First-principles data

## Co1 Cr1 Rh6 [P4/mmm], Vac_Cr^0, under chromium-rich conditions
r²SCAN results
energy of formation: 2.7 eV

## Bi1 O6 V1 Zn2 [P-1], Va_V^0, under vanadium-rich conditions
r²SCAN results
energy of formation: 12.4 eV

## Fe6 Sc12 Sn1 [Im-3], Vac_Sn^0, under tin-rich conditions
r²SCAN results
energy of formation: 4.1 eV

## Nb2 Te3 [C2/m], Vac_Nb^0, under Nb-rich conditions, 4i site with fractional coordinates 0.17, 0, 0.38
r2SCAN+rVV10 results
energy of formation: 1.4 eV

## cubic scandium oxide, Vac_Sc^0, lattice site 24d, (x, y, z) = (0.29, 0, 0.25), μ_Sc at the Sc-rich limit
r²SCAN results
energy of formation: 13.6 eV

## langasite-type Ba3Fe3NbSi2O14, Vac_Si^0, under silicon-rich conditions
r2SCAN+U results
energy of formation: 12.2 eV

## N2 Nb1 Ti1 [P4/mmm], Vac_Ti^0, under titanium-rich conditions
r²SCAN results
energy of formation: 1.9 eV

## Ag1 Al1 Cd2 Se4 [I-42m], Vac_Cd^0, under cadmium-rich conditions
r2SCAN+rVV10 results
energy of formation: 3.3 eV